Computed values

* zinc-blende gallium arsenide (No. 216), As antisite on the Ga site, charge +1, spin 1/2, about Td symmetry, nucleus: As with 4 As at 2.53 to 2.54 Å, part of the defect, 2.53 Å from the atom with the most spin: DD-PBE0 on HSE06 geometries (remark: the isotropic part lacks core polarization) isotropic ⁷⁵As hyperfine coupling a 2627 MHz, axial ⁷⁵As hyperfine coupling b (A∥ = a + 2b) 0.00 MHz